hexafluorobutadiene adsorbed on α-quartz SiO2(0001) with 9.7 geminal silanols per nm², coverage 0.70 per nm², intact by RPBE-D3//r2SCAN+rVV10 (remark: the same calculation in r2SCAN+rVV10 missed its lab check) → E_ad (negative values indicate attraction to the surface) -0.27 eV
benzotriazole adsorbed on amorphous Al2O3 with 7.2 OH per nm², not dissociated, surface concentration 0.90E14 cm-2 by r2SCAN+rVV10 (remark: not checked against measurements; one small patch, and a learned potential made the glass; the surface is metastable, as it has a lower form) → E_ad (negative values indicate attraction to the surface) -1.53 eV
H₂S adsorbate on a bare m-HfO₂(1̄11) slab, not dissociated, surface concentration 0.76E14 cm-2 by RPA@PBEsol//r2SCAN+rVV10 (remark: not checked against measurements; at best metastable, as a reacted form is lower in r2SCAN+rVV10) → E_ad (negative values indicate attraction to the surface) -0.73 eV
NEt3 adsorbed on Si(100)-(2×1), with one H on each dimer atom, not dissociated, surface concentration 0.85E14 cm-2 by RPBE-D3//r2SCAN+rVV10 (remark: not checked against measurements) → E_ad (negative values indicate attraction to the surface) -0.38 eV